Calculated properties

According to r2SCAN, W substituting for Ni at the coincidence interface of NiAl(110) with O-terminated α-quartz SiO2(0001) (substituting for Ni 1.3 Å from the interface plane, one solute atom per 1.74 nm², matched at 15:8 surface cells, rotated by 30°, SiO2 strained by 2.9% and 0.8%) (remark: not checked against measurements; an idealized interface, with no sites tried inside the SiO2; the partner has distorted) has an energy of the segregated solute minus that of the solute on a substitutional site in bulk NiAl of -1.01 eV.
At the RPBE level, Co incorporated on the Si sublattice where C54-type TiSi2(001) coherently joins O-terminated low-quartz SiO2(0001) (interfacial area of 0.59 nm² per solute, 1:1 surface-cell matching, rotated 0.1°, strains of -2.9% and -3.4% applied to SiO2, a the shortest and c the longest lattice axis) (remark: not checked against measurements; an idealized interface, with no sites tried inside the SiO2) shows a minimum segregation energy over all sites, relative to a substitutional site in bulk TiSi2 (negative if bound) of -1.66 eV.
According to PBE0-D3(BJ)/SMD//B3LYP-D4 with 12 explicit outer waters, the aqueous equilibrium [Ga(H2O)6]³⁺ + C7H5N2⁻ ⇌ [Ga(C7H6N2)(OH)(H2O)4]²⁺ + H2O (ligand, in any protonation state: benzimidazole) (remark: the same calculation in ωB97M-V/SMD missed its lab check; the method's mean absolute error on like measurements is 3.3 log units) has a log10 of the complex formation constant at 25 °C of 14.4.
At the rev-vdW-DF2 level, Ir(CH2CHCH2)(CO)3(a) → Ir(CH2CHCH)(CO)3(a) + H(a) on the Ir(211) surface with a preadsorbed oxygen density of 7.7 atoms/nm² (surface cell area 1.82 nm²) (remark: this method missed its lab check on clean surfaces' barriers; a lower path, on which other bonds change too, may exist; the path may rise further; only an estimate, as no saddle converged) shows an apparent activation barrier, referenced to the gas-phase reactant of -1.39 eV.